DFT results

- hexagonal AuSrAs (P6₃/mmc, no. 194), neutral Sr vacancy, 24-atom cell: r2SCAN meta-GGA mean outward relaxation of the nearest neighbours around the defect -0.019 Å, largest host-atom relaxation distance 0.057 Å
- cubic ZnLa₂Ge (Fm3̄m, no. 225), neutral antisite Zn on the La sublattice, 32-atom cell: r2SCAN meta-GGA mean outward relaxation of the nearest neighbours around the defect 0.026 Å, largest host-atom relaxation distance 0.359 Å
- AgGa6Sn (P4/mmm), neutral Ga vacancy (next to 2 Ag, 8 Ga and 2 Sn), 32-atom cell: r2SCAN meta-GGA mean outward relaxation of the nearest neighbours around the defect -0.058 Å, largest host-atom relaxation distance 0.631 Å
- tetragonal Ni₂VSi₃ (P4̄m2, no. 115), neutral Si vacancy (site 3 of 3), 24-atom cell: DFT (PBEsol) mean outward relaxation of the nearest neighbours around the defect 0.062 Å, largest host-atom relaxation distance 0.118 Å